| crystal | symmetry | functional | result |
|---|---|---|---|
| rhombohedral Ca2YTaO6 | #148 | HSE06 | magnetic moment 0.00 Bohr magnetons per atom |
| orthorhombic BaLa3O4N | #36 | PBE | calculated E_gap 1.67 eV |
| MnCr2TiS6 | R3 | r2SCAN | magnetic moment 0.10 Bohr magnetons per atom |
| rhombohedral Hf2CBr2 | #166 | r2SCAN+rVV10 | V/N 19.5 Å3/atom |
| trigonal Tl2Fe2Mo2O13 | #149 | r2SCAN | crystallographic density Dx 5.40 g cm⁻³; energy above the convex hull of competing phases 45 meV/atom; cohesion energy 4.73 eV atom⁻¹ |
| K10Pd5Cl24 | P4/mmm | HSEsol | V/N 27.7 Å3/atom |
| triclinic TlV2F7 | #2 | r2SCAN+rVV10 | magnetic moment 0.00 Bohr magnetons per atom |
| orthorhombic Mg2AsN3 | #36 | HSE06 | V/N 12.0 Å3/atom |